Li3Fe2HP4O14 (P-1) | r2SCAN+U | shortest H–O distance: 1.19 Å | shortest P–O distance: 1.50 Å | shortest Li–O distance: 1.91 Å | shortest Fe–O distance: 2.01 Å
triclinic CsMnSn3O8 (#1) | r2SCAN+U | shortest Mn–O distance: 1.92 Å | shortest Sn–O distance: 1.98 Å | shortest Cs–O distance: 3.05 Å
orthorhombic Cr2Co5Ir (#38), Mössbauer hyperfine parameters of 193Ir | r2SCAN | isomer shift at Ir nuclei with respect to a metallic Ir absorber: 1.70 mm/s
tetragonal GdRh2B2C (#139) | r2SCAN | slope of ln(magnetic moment) vs. ln(volume): 0.04 | B: 211 GPa
tetragonal Sc2CoRh (#123) | r2SCAN | C11: 229 GPa | C12: 71.2 GPa | C13: 74.6 GPa | C33: 210 GPa | C44: 61.3 GPa | C66: 62.1 GPa
monoclinic ScZrAg (#12) | r2SCAN | V/N: 21.2 Å³ per atom
Hf2As2TeS (Imm2) | r2SCAN | interband contribution to ε2 at 3 eV: 11 | interband contribution to ε2 at 5 eV: 11
CaAg4Zn2Al (R-3m) | r2SCAN | ħω_p (intraband, unscreened): 6.89 eV | lowest unscreened intraband plasma energy over electric-field directions: 6.01 eV | lowest plasmon frequency: 8.36 eV | quasi-static Q_LSPR (−ε1/ε2) at 633 nm: 0.91 | solar absorptance αs (opaque): 22 % | T_vis of a 10 nm film: 29 %
trigonal Cd2Os(CN)6 (#162) | r2SCAN | C11: 83.6 GPa | C12: 48.6 GPa | C13: 58.2 GPa | C33: 93.2 GPa | C44: 35.2 GPa | C15: -6.7 GPa
orthorhombic Ti3Ni2Si3 (#63) | r2SCAN | real part of the dielectric constant at a wavelength of 633 nm: 2.8 | imaginary part of the dielectric function at 633 nm: 19
K2PbUCl8 (P2/m) | r2SCAN+U | effective DOS Nv (T = 300 K): 9.1e+19 per cm³ | spacing between the uppermost valence band and the next one of like spin: 0.09 eV | depth of the opposite-spin valence-band top below the VBM: 0.18 eV
orthorhombic La3B4 (#71) | r2SCAN | average net Bader charge per La atom: 1.02 e | average net Bader charge per B atom: -0.76 e
cubic Sc3Mg5 (#229) | r2SCAN | CIE L*: 78 | a* value: 5 | yellowness (b*): 3 | CIELAB chroma C*: 6
BiFeO(AsO4) (P-1) | r2SCAN+U | energy above the hull (EAH): 12 meV per atom | density ρ: 6.43 g/cm3 | spin-orbit-corrected formation energy per atom: -1.484 eV/atom
monoclinic V3O7 (#4) | r2SCAN+U shifted to the HSE06 gap | nb(589 nm): 2.69 | refractive index at 589 nm in a direction 48° from the a axis: 3.02 | 589 nm refractive index for polarization 19° off the c-axis: 3.32
orthorhombic BaSr3Pb2 (#26) | r2SCAN shifted to the HSE06 gap | long-wavelength refractive index: 4.03 | high-frequency dielectric constant: 16.2 | n(589 nm): 3.36 | birefringence in the long-wavelength limit: 0.130 | refractive-index anisotropy at 589 nm: 0.528 | direct absorption onset at α = 1 μm⁻¹: 0.51 eV
tetragonal Sr2RhPd3Ge4 (#115) | r2SCAN | partial DOS of Sr 4d states at EF per eV and Sr atom: 0.42 | partial DOS of Rh 4d states at EF per eV and Rh atom: 0.99 | partial DOS of Pd 4d states at EF per eV and Pd atom: 0.33 | partial DOS of Ge 4s states at EF per eV and Ge atom: 0.046 | partial DOS of Ge 4p states at EF per eV and Ge atom: 0.52
tetragonal FeRh3Al4 (#123) | r2SCAN | slope of ln(magnetic moment) vs. ln(volume): 3.34 | B: 190 GPa
monoclinic Ca2CrSbO6 (#11) | r2SCAN+U | hole effective mass at 6 degrees from the direction perpendicular to the ab plane: 5.4 mₑ | hole effective mass along [010]: 6.8 mₑ | hole effective mass mh* at 6° from [100]: 23 mₑ
monoclinic C2H3CuO2 (#11) | r2SCAN+rVV10 | electron effective mass me* at 16° to [10−1]: 0.83 mₑ | electron effective mass me* at 19° to [101]: 1.3 mₑ | b-axis electron effective mass: 1.7 mₑ
monoclinic Sr2SnI6 (#12) | HSE06 | computed direct gap Eg^dir: 3.18 eV | computed band gap with SOC: 2.88 eV | computed lowest direct bandgap including spin-orbit interaction: 3.02 eV
Na6CoF8 (Fm-3m) | r2SCAN+U | cobalt site moment: 2.64 μ_B
UCu2Si2 (I4/mmm) | r2SCAN | reflectance at 450 nm: 48 % | reflectance at 550 nm: 50 % | reflectance at 633 nm: 52 % | reflectance at 650 nm: 52 %
ZrTiSe (P4/nmm) | r2SCAN | reflectance at 450 nm: 44 % | reflectance at 550 nm: 49 % | reflectance at 633 nm: 48 % | reflectance at 650 nm: 48 %